r2SCAN+rVV10 predicts that NaSbPo2 (C2/c) has an average volume of sodium atoms by Bader partitioning of 10.4 Å3, an average volume of antimony atoms by Bader partitioning of 30.1 Å3 and an average volume of polonium atoms by Bader partitioning of 47.9 Å3.

DFT (r2SCAN) gives orthorhombic InMg$_{3}$ (Pmmm, no. 47) an average volume of magnesium atoms by Bader partitioning of 14.8 Å3 and an average volume of indium atoms by Bader partitioning of 45.8 Å3.

DFT (r2SCAN) gives monoclinic Ag$_{3}$F$_{6}$Pd (P2$_{1}$/c, no. 14) an average volume of silver atoms by Bader partitioning of 18.5 Å3, an average volume of palladium atoms by Bader partitioning of 12.4 Å3 and an average volume of fluorine atoms by Bader partitioning of 12.7 Å3.

r2SCAN+U predicts that tetragonal Cu$_{2}$La$_{2}$O$_{11}$Ra$_{2}$Ti$_{2}$ (P4/mmm, no. 123) has an average volume of radium atoms by Bader partitioning of 24.3 Å3, an average volume of lanthanum atoms by Bader partitioning of 17.2 Å3, an average volume of copper atoms by Bader partitioning of 10.4 Å3, an average volume of titanium atoms by Bader partitioning of 6.7 Å3 and an average volume of oxygen atoms by Bader partitioning of 12.3 Å3.

DFT (r2SCAN) gives rhombohedral Co$_{2}$Sb$_{3}$ (R-3c, no. 167) an average volume of cobalt atoms by Bader partitioning of 13.0 Å3 and an average volume of antimony atoms by Bader partitioning of 23.2 Å3.

DFT (r2SCAN) gives monoclinic P$_{3}$Pd$_{2}$Sr (P2$_{1}$/c, no. 14) an average volume of strontium atoms by Bader partitioning of 21.0 Å3, an average volume of palladium atoms by Bader partitioning of 23.0 Å3 and an average volume of phosphorus atoms by Bader partitioning of 21.1 Å3.

DFT (r2SCAN) predicts that cubic Mn$_{3}$MoN (Pm-3m, no. 221) has an average volume of molybdenum atoms by Bader partitioning of 18.2 Å3, an average volume of manganese atoms by Bader partitioning of 11.1 Å3 and an average volume of nitrogen atoms by Bader partitioning of 8.9 Å3.

DFT (r2SCAN) gives rhombohedral O$_{21}$Ru$_{6}$Sr$_{7}$ (R3, no. 146) an average volume of strontium atoms by Bader partitioning of 15.6 Å3, an average volume of ruthenium atoms by Bader partitioning of 10.0 Å3 and an average volume of oxygen atoms by Bader partitioning of 12.1 Å3.

DFT (r2SCAN) gives orthorhombic As$_{4}$Ni$_{6}$P$_{2}$Sr$_{3}$ (Immm, no. 71) an average volume of strontium atoms by Bader partitioning of 17.8 Å3, an average volume of nickel atoms by Bader partitioning of 13.0 Å3, an average volume of arsenic atoms by Bader partitioning of 23.2 Å3 and an average volume of phosphorus atoms by Bader partitioning of 18.0 Å3.

DFT (r2SCAN) gives cubic RhRuSnTi (F-43m, no. 216) an average volume of titanium atoms by Bader partitioning of 9.6 Å3, an average volume of ruthenium atoms by Bader partitioning of 18.6 Å3, an average volume of rhodium atoms by Bader partitioning of 18.1 Å3 and an average volume of tin atoms by Bader partitioning of 15.9 Å3.

DFT (r2SCAN) predicts that Sr3AlGe3 (C2/m) has an average volume of strontium atoms by Bader partitioning of 21.3 Å3, an average volume of aluminum atoms by Bader partitioning of 14.7 Å3 and an average volume of germanium atoms by Bader partitioning of 36.9 Å3.

DFT (r2SCAN) gives tetragonal Ge$_{3}$IrLa (I4mm, no. 107) an average volume of lanthanum atoms by Bader partitioning of 21.6 Å3, an average volume of iridium atoms by Bader partitioning of 23.3 Å3 and an average volume of germanium atoms by Bader partitioning of 18.4 Å3.

DFT (r2SCAN) gives orthorhombic BiScZr$_{2}$ (Cmcm, no. 63) an average volume of scandium atoms by Bader partitioning of 14.2 Å3, an average volume of zirconium atoms by Bader partitioning of 21.7 Å3 and an average volume of bismuth atoms by Bader partitioning of 40.1 Å3.

DFT (r2SCAN) gives VW2Ir3 (Pmmm) an average volume of vanadium atoms by Bader partitioning of 9.3 Å3, an average volume of tungsten atoms by Bader partitioning of 13.1 Å3 and an average volume of iridium atoms by Bader partitioning of 17.2 Å3.

DFT (r2SCAN) predicts that tetragonal InSi$_{2}$Y$_{5}$ (I4/mcm, no. 140) has an average volume of yttrium atoms by Bader partitioning of 19.4 Å3, an average volume of indium atoms by Bader partitioning of 46.8 Å3 and an average volume of silicon atoms by Bader partitioning of 32.4 Å3.

r2SCAN+rVV10 gives NaInTaCl6 (P-31c) an average volume of sodium atoms by Bader partitioning of 9.1 Å3, an average volume of indium atoms by Bader partitioning of 30.4 Å3, an average volume of tantalum atoms by Bader partitioning of 12.3 Å3 and an average volume of chlorine atoms by Bader partitioning of 33.1 Å3.